Simulation summary

GGA-PBEsol gives AgIrCa (Imma, #74) a V/N of 19 Å3/atom.